compound & symmetry & theory & remark & result \\
\hline
CrHf$_{15}$N$_8$ & Imm2 & r2SCAN & - & largest atomic moment 2.45 μB; magnetisation 0.00 T; size of the spin polarisation at Fermi level 0.00 %; lead of parallel spins over the best other order -23 meV per magnetic atom \\
Pb$_{27}$CrSn$_8$Te$_{36}$ & Amm2 & r2SCAN+rVV10 & the magnetic order is undecided & largest atomic moment 3.81 μB; magnetisation 0.02 T; lead of parallel spins over the best other order 0.0 meV per magnetic atom \\
Ba8Zn7Tc(CO3)8F16 & Pm & r2SCAN & the magnetic order is undecided & largest atomic moment 1.80 μB; magnetisation 0.04 T; lead of parallel spins over the best other order 0.0 meV per magnetic atom \\
Sr$_{24}$Hf$_5$MoO$_{36}$ & P$\bar{3}$ & r2SCAN0 & the magnetic order is undecided & largest atomic moment 1.06 μB; magnetisation 0.02 T \\